| Formula | Symmetry | Functional | Result |
|---|---|---|---|
| Y-Al compound YAl | Cmcm | r²SCAN | ΔEf -0.47 eV atom⁻¹ |
| CsSnS3 | P-1 | r²SCAN+rVV10 | mean atomic volume 30.2 Å³/atom |